Calculated properties

r2SCAN molecular dynamics run on initially clean Ge(100)-p(2×2) (asymmetric dimers) with 0.8 HCl/nm² added, recoil ejection of H from the surface, 3.266 eV primary knock-on atom H, 0.52 Å deeper than the outermost atom, 1 H–Ge bond to the slab, directed along the normal toward vacuum, 1.28 nm² cell, 0 K, one simulation finished: backward pull on the H atom 2.28 fs into the trajectory = 2.67 eV/Å, backward pull on the H atom 5.35 fs into the trajectory = 2.13 eV/Å, backward pull on the H atom 10 fs into the trajectory = 0.66 eV/Å, backward pull on the H atom 16.69 fs into the trajectory = 0.26 eV/Å
r2SCAN molecular dynamics run on Si(100)-(2×1) where each dimer bears one OH on one atom and one H on the other, the OH all on the same side of the row, recoil ejection of H from the surface, 3.692 eV primary knock-on atom H, 0.64 Å deeper than the outermost atom, 1 H–Si bond to the slab, directed along the normal toward vacuum, 1.18 nm² cell, 0 K, one simulation finished: backward pull on the H atom 2.14 fs into the trajectory = 2.85 eV/Å, backward pull on the H atom 4.92 fs into the trajectory = 2.33 eV/Å, backward pull on the H atom 9.04 fs into the trajectory = 0.80 eV/Å, backward pull on the H atom 14.85 fs into the trajectory = 0.34 eV/Å